DFT results

When TiPt2Se4Te2 (P-3m1, trigonal) is calculated with r2SCAN+rVV10, the magnetization M is 0.0 μ_B/atom. We ran r2SCAN+D3(BJ) on YTiCu (P4/nmm) (on the lattice of YScCu) and found that its magnetization M is 0.1 μ_B/atom. When LuCo2 (I41/amd, tetragonal) is calculated with PBEsol (remark: doubtful), the magnetization M is 0.6 μ_B/atom. When BaMn2Sb2 (Fmmm, orthorhombic) is calculated with SCAN+rVV10, the magnetization M is 1.7 μ_B/atom. When FeSb2 (I4/mcm) is calculated with BLYP, the magnetization M is 0.8 μ_B/atom. We ran r2SCAN+SOC on MnAl2 (P4/mmm, tetragonal) (with the lattice vectors of MnGa2) and found that its magnetization M is 0.6 μ_B/atom. When BaZrCo2 (P4/mmm, tetragonal) is calculated with r2SCAN, the magnetization M is 0.4 μ_B/atom. When CoSnCl5F (P1, triclinic) (under 2 GPa pressure) is calculated with HISS, the magnetization M is 0.4 μ_B/atom.